Computed values

HSE06, on the structure from r2SCAN+rVV10 run on cesium thallium palladium fluoride CsTlPdF6 [No. 216] finished: high-frequency dielectric constant (HSE06) = 2.59
HSE06, on the structure from r2SCAN run on Ca2NI [No. 194] finished: high-frequency dielectric constant (HSE06) = 4.97
HSE06, on the structure from HSEsol run on SrCa3S4 [Cmmm] finished: high-frequency dielectric constant (HSE06) = 4.44
HSE06, on the structure from HSEsol run on copper tungsten selenide [No. 121] finished: high-frequency dielectric constant (HSE06) = 6.24
HSE06, on the structure from r2SCAN+U run on rubidium cobalt fluoride Rb2CoF6 [No. 225] finished: high-frequency dielectric constant (HSE06) = 2.19
HSE06, on the structure from r2SCANh run on ScBN2 [I-42d] finished: high-frequency dielectric constant (HSE06) = 6.87
HSE06, on the structure from HSEsol run on Mg2SeS [No. 166] finished: high-frequency dielectric constant (HSE06) = 5.43
HSE06, on the structure from r2SCAN run on NaSc(CN2)2 [No. 60] finished: high-frequency dielectric constant (HSE06) = 3.71
HSE06, on the structure from r2SCAN+rVV10 run on chalcopyrite zinc germanium nitride finished: high-frequency dielectric constant (HSE06) = 5.21
HSE06, on the structure from r2SCANh run on La3CuSiS7 [No. 173] finished: high-frequency dielectric constant (HSE06) = 6.11
HSE06, on the structure from r2SCAN+rVV10 run on sulvanite Cu3VS4 [P-43m] finished: high-frequency dielectric constant (HSE06) = 6.12
HSE06, on the structure from r2SCAN+rVV10 run on copper niobium sulfide [No. 42] finished: high-frequency dielectric constant (HSE06) = 6.74